RuTl3H6 (R-3m, no. 166)
functional: DFT-r2SCAN
remark: the magnetic order is undecided
largest atomic moment: 0.46 μB
magnetisation: 0.08 T
size of the spin polarisation at Fermi level: 100 %
lead of parallel spins over the best other order: 1 meV per magnetic atom

InTaF6 (R-3, no. 148)
functional: the RPA on formation and cohesion (on r²SCAN's orbitals)
remark: from fcc In
formation energy by the RPA: -2.98 eV per atom

Li2Zn6FeGaO8(CO3)2 (Pc, no. 7)
functional: r²SCAN+U
shear modulus: 35 GPa
Young's modulus: 95 GPa

TiGaSn (P1)
functional: DFT-r2SCAN
largest atomic moment: 0.68 μB
magnetisation: 0.00 T
size of the spin polarisation at Fermi level: 0.00 %
lead of parallel spins over the best other order: -11 meV per magnetic atom

Ti5FeSb3 (P63/mcm), (21-30) surface
functional: DFT-r2SCAN
remark: perhaps lowered by a distortion
surface energy: 1.25 J/m2

Ba2GaSe3 (Immm, no. 71)
functional: DFT-r2SCAN
density: 5.00 g/cm³
energy above competing phases: 193 meV/atom
cohesive energy: 4.05 eV/atom
states at Fermi level: 0.21 per eV per atom

Rh2O3 (rhodium(III) oxide) (Immm, no. 71), (001) surface plane
functional: DFT-r2SCAN
surface energy: 1.13 J/m2

FeBSe3 (Pmm2, no. 25)
functional: r²SCAN+rVV10
largest atomic moment: 2.68 μB
magnetisation: 0.00 T
size of the spin polarisation at Fermi level: 0.00 %

LaNiMn2N3 (Cmcm, no. 63)
functional: DFT-r2SCAN
largest atomic moment: 3.14 μB
magnetisation: 0.00 T
size of the spin polarisation at Fermi level: 0.00 %
lead of parallel spins over the best other order: -113 meV per magnetic atom

C15 LaNi2 (Fd-3m), (311) surface, no spin
functional: DFT-r2SCAN
work function: 2.49 eV

BaYCuFeO5 (P4/nmm, no. 129), (111) surface plane
functional: r²SCAN+U
surface energy: 1.05 J/m2

VMn5C2 (P21/m, no. 11)
functional: DFT-r2SCAN
largest atomic moment: 2.78 μB
magnetisation: 0.00 T
size of the spin polarisation at Fermi level: 0.00 %